Computed values

DFT-PBEsol predicts that MnBeB<sub>3</sub> (manganese beryllium boride) (P2/m) has a ρ<sub>calc</sub> of 4.25 g/cm3, a formation energy with respect to competing phases of 117 meV per atom and a density of states at the Fermi energy of 0.14 per eV per atom. DFT-r2SCAN predicts that Sr2MgNiMn4O12 (C2/m) has a ρ<sub>calc</sub> of 4.40 g/cm3, a formation energy with respect to competing phases of 6 meV per atom and a cohesive energy of 5.19 eV atom⁻¹. vdW-DF-cx gives intermetallic Cu<sub>4</sub>Sn (R-3m) a ρ<sub>calc</sub> of 9.19 g/cm3, a formation energy with respect to competing phases of 46 meV per atom and a density of states at the Fermi energy of 0.24 per eV per atom. r2SCAN+rVV10 predicts that Cs<sub>4</sub>OF<sub>2</sub> (Cmmm) has a ρ<sub>calc</sub> of 4.69 g/cm3, a formation energy with respect to competing phases of 1 meV per atom and a cohesive energy of 3.28 eV atom⁻¹. DFT-r2SCAN predicts that NaBiSe<sub>2</sub> (sodium bismuth selenide) (R-3m) has a ρ<sub>calc</sub> of 6.01 g/cm3, a formation energy with respect to competing phases of -74 meV per atom and a cohesive energy of 2.96 eV atom⁻¹. When NaBiSe2 (NaCl type, disordered cations, Fm-3m) is measured, the density is 6.4 g/cm³ (powder, pycnometer). DFT-r2SCAN gives Ba<sub>3</sub>Hg<sub>3</sub>Sb<sub>4</sub> (barium mercury antimonide) (I-43d) a ρ<sub>calc</sub> of 7.66 g/cm3, a formation energy with respect to competing phases of 36 meV per atom and a cohesive energy of 2.53 eV atom⁻¹. DFT-PBEsol predicts that Hf<sub>3</sub>Sc<sub>2</sub>BP<sub>3</sub> (P6<sub>3</sub>/mcm) has a ρ<sub>calc</sub> of 8.75 g/cm3, a formation energy with respect to competing phases of 96 meV per atom and a density of states at the Fermi energy of 0.47 per eV per atom. DFT-r2SCAN gives LuOsSi<sub>3</sub> (lutetium osmium silicide) (I4mm) a ρ<sub>calc</sub> of 8.90 g/cm3, a formation energy with respect to competing phases of 85 meV per atom, a cohesive energy of 5.83 eV atom⁻¹ and a density of states at the Fermi energy of 0.36 per eV per atom. DFT-r2SCAN predicts that Ti<sub>5</sub>Ge<sub>2</sub>N<sub>8</sub> (R-3m) has a ρ<sub>calc</sub> of 5.24 g/cm3, a formation energy with respect to competing phases of 95 meV per atom, a cohesive energy of 5.91 eV atom⁻¹ and a density of states at the Fermi energy of 0.28 per eV per atom. DFT-r2SCAN predicts that TbNbO4 (P2/c) has a ρ<sub>calc</sub> of 7.10 g/cm3 and a formation energy with respect to competing phases of -116 meV per atom. r2SCAN+rVV10 gives HfSc<sub>2</sub>MgDy<sub>6</sub>Se<sub>11</sub>S<sub>3</sub> (P2/m) a ρ<sub>calc</sub> of 6.66 g/cm3, a formation energy with respect to competing phases of 43 meV per atom and a density of states at the Fermi energy of 0.10 per eV per atom. DFT-r2SCAN predicts that Ti<sub>4</sub>RbGe<sub>4</sub>Te<sub>4</sub> (Cmmm) has a ρ<sub>calc</sub> of 5.48 g/cm3, a formation energy with respect to competing phases of 7 meV per atom, a cohesive energy of 4.11 eV atom⁻¹ and a density of states at the Fermi energy of 0.37 per eV per atom. DFT-r2SCAN predicts that intermetallic PdBi<sub>2</sub> (I4/mmm) has a ρ<sub>calc</sub> of 11.50 g/cm3, a formation energy with respect to competing phases of 63 meV per atom, a cohesive energy of 3.04 eV atom⁻¹ and a density of states at the Fermi energy of 0.43 per eV per atom. In experiments on PdBi2 (I4/mmm), the density is 11.87 g/cm³ (β, X-ray density). SCAN gives Sr<sub>2</sub>HgWO<sub>6</sub> (strontium mercury tungsten oxide) (P2<sub>1</sub>/c) a ρ<sub>calc</sub> of 7.70 g/cm3. DFT-r2SCAN predicts that intermetallic LiHg<sub>2</sub> (P6<sub>2</sub>22) has a ρ<sub>calc</sub> of 10.80 g/cm3, a cohesive energy of 1.09 eV atom⁻¹ and a density of states at the Fermi energy of 0.266 per eV per atom. DFT-r2SCAN gives MoCoP (Pnma) a ρ<sub>calc</sub> of 8.61 g/cm3, a formation energy with respect to competing phases of -84 meV per atom, a cohesive energy of 5.14 eV atom⁻¹ and a density of states at the Fermi energy of 0.36 per eV per atom. DFT-r2SCAN predicts that ZrOsTe (zirconium osmium telluride) (F-43m) has a ρ<sub>calc</sub> of 10.73 g/cm3, a formation energy with respect to competing phases of 196 meV per atom and a cohesive energy of 5.91 eV atom⁻¹. DFT-r2SCAN predicts that ordered Ga<sub>0.75</sub>Al<sub>0.25</sub>Se (P3m1) has a ρ<sub>calc</sub> of 4.45 g/cm3, a formation energy with respect to competing phases of 13 meV per atom and a cohesive energy of 3.51 eV atom⁻¹. DFT-r2SCAN predicts that ordered Au<sub>2</sub>Ga<sub>0.4</sub>Al<sub>6.6</sub>N<sub>7</sub> (P3m1) has a ρ<sub>calc</sub> of 6.34 g/cm3, a formation energy with respect to competing phases of 26 meV per atom, a cohesive energy of 5.43 eV atom⁻¹ and a density of states at the Fermi energy of 0.04 per eV per atom. DFT-r2SCAN predicts that bismuth scandate (R-3) has a ρ<sub>calc</sub> of 7.28 g/cm3, a formation energy with respect to competing phases of 93 meV per atom and a cohesive energy of 5.44 eV atom⁻¹. DFT-PBEsol predicts that ThRu4As10P2 (C2/m) has a ρ<sub>calc</sub> of 8.09 g/cm3 and a formation energy with respect to competing phases of 18 meV per atom. r2SCAN+rVV10 predicts that TiGeTe (P4/nmm) has a ρ<sub>calc</sub> of 7.14 g/cm3, a cohesive energy of 4.46 eV atom⁻¹ and a density of states at the Fermi energy of 0.267 per eV per atom. DFT-r2SCAN gives intermetallic YAu<sub>2</sub>Al<sub>2</sub> (P4/nmm) a ρ<sub>calc</sub> of 9.18 g/cm3, a formation energy with respect to competing phases of -27 meV per atom, a cohesive energy of 4.41 eV atom⁻¹ and a density of states at the Fermi energy of 0.40 per eV per atom. DFT-r2SCAN predicts that Pa2Se (P4/nmm) has a ρ<sub>calc</sub> of 12.06 g/cm3, a formation energy with respect to competing phases of 220 meV per atom, a cohesive energy of 5.78 eV atom⁻¹ and a density of states at the Fermi energy of 1.72 per eV per atom.